transition-state theory on ωB97M-V//r²SCAN+rVV10 predicts that the reaction Ru(tmm)(CO)3 → Ru(tmm)(CO)2* + CO (Ru(tmm)(CO)3 = tricarbonyl(trimethylenemethane)ruthenium) at a full inhibitor layer of (dimethylamino)dimethyl(octyl)silane (bound by SiMe2(nOct)(NMe2) + H* → SiC10H23* + C2H7N; 2.8 per nm²) on amorphous SiO2 with 4.1 OH per nm² (1.45 nm² cell, gas at 10 Pa) (remark: not checked against measurements; from a constrained structure, not a true saddle; one patch of a glass that a learned potential made; the slab has a lower form; with estimated vibrations) has a log10 of the rate constant of the reaction from the adsorbed state in s⁻¹ (250 °C) of -25.0.
rev-vdW-DF2//r²SCAN+rVV10 gives HfCl4 adsorbed on a full inhibitor layer of FC6H4NH2 (bound by FC6H4NH2 + OH* → C6H5NF* + H2O; 3.3 per nm²) on amorphous HfO2 with 6.7 OH per nm² (1.19 nm² cell) (remark: not checked against measurements; it binds more strongly between the inhibitors; one patch of a glass that a learned potential made) a molecular adsorption energy (negative if bound) of -0.58 eV.
transition-state theory on HSE06-D3(BJ)//r²SCAN+rVV10 gives the reaction O-H* + MoF6 → O-MoF5* + HF on GaN(0001) with a mixed 3:1 OH:H₂O termination, one group on every top Ga atom (1.05 nm² cell, gas at 10 Pa) (remark: not checked against measurements; the polar slab has an unscreened field; the slab has a lower form) a Arrhenius activation energy of desorption of the gaseous product (250 °C) of 0.84 eV and a log10 of the rate constant of desorption of the gaseous product in s⁻¹ (250 °C) of 9.1.
transition-state theory on optB88-vdW//r²SCAN+rVV10 gives the reaction HfCp2Me2 → Hf(C5H5)2Me* + Me* (HfCp2Me2 = bis(cyclopentadienyl)dimethylhafnium) at a full inhibitor layer of pyridine (bound by pyridine → C5H4N* + ½ H2; 4.7 per nm²), less one molecule per cell, on clean Cu(111) surface (1.48 nm² cell, gas at 10 Pa) (remark: not checked against measurements; from a constrained structure, not a true saddle; its electronic state is in doubt; the product can fall back, so it assumes a further step that takes 1 s; with estimated vibrations) a log10 of the net rate per site in s⁻¹, ignoring competing reactions (150 °C) of -17.5, a log10 of the net rate per site in s⁻¹, ignoring competing reactions (250 °C) of -16.9 and a log10 of the net rate per site in s⁻¹, ignoring competing reactions (350 °C) of -16.4.
transition-state theory on rev-vdW-DF2//r²SCAN+rVV10 predicts that the reaction RuO4 → RuO3* + O* at a full inhibitor layer of 3-hexyne (bound by hexyne → C6H9* + ½ H2; 2.8 per nm²), less one molecule per cell, on TiN(100) (clean surface) (1.78 nm² cell, gas at 10 Pa) (remark: not checked against measurements; from a constrained structure, not a true saddle; its electronic state is in doubt; no saddle was found; with estimated vibrations) has a log10 of the reaction probability per collision (250 °C) of 0.0.
r²SCAN+rVV10 gives the reaction Ru(chd)(CO)3 → Ru(chd)(CO)2* + CO (Ru(chd)(CO)3 = tricarbonyl(1,3-cyclohexadiene)ruthenium) on amorphous WO₃ surface bearing 4.1 OH groups per square nanometer, a model of the native oxide on W metal (1.46 nm² cell) (remark: one patch of a glass that a learned potential made) a Ru-O distance at the transition state (a bond that the reaction forms) of 2.45 Å, a Ru-C distance at the transition state (a bond that the reaction breaks) of 2.93 Å and a lower bound on the transition state's imaginary frequency of 69 cm-1.
transition-state theory on optB88-vdW//r²SCAN+rVV10 gives tetrakis(dimethylamido)hafnium adsorbed on a full inhibitor layer of butyltrihydroxysilane (bound by Si(nBu)(OH)3 → SiC4H11O3* + ½ H2; 5.4 per nm²) on clean W(110) surface (1.48 nm² cell, gas at 10 Pa) (remark: not checked against measurements; with estimated vibrations) a log10 of the equilibrium fractional coverage by the intact molecule, ignoring reactions (250 °C) of -8.6.
transition-state theory on rev-vdW-DF2//r²SCAN+rVV10 gives MoF6 adsorbed on a full inhibitor layer of butylphosphonic acid (bound by BuPO3H2 → PC4H10O3* + ½ H2; 5.9 per nm²) on clean Mo(110) surface (1.54 nm² cell) (remark: not checked against measurements; each molecule is taken to wait as the bound ion; the adsorbed precursor is ionized, so this holds only at about one per cell; with estimated vibrations) a Arrhenius activation energy of molecular desorption (400 °C) of 1.15 eV, a log10 of the rate constant of molecular desorption in s⁻¹ (250 °C) of 4.2, a log10 of the rate constant of molecular desorption in s⁻¹ (400 °C) of 6.7 and a log10 of the rate constant of molecular desorption in s⁻¹ (550 °C) of 8.2.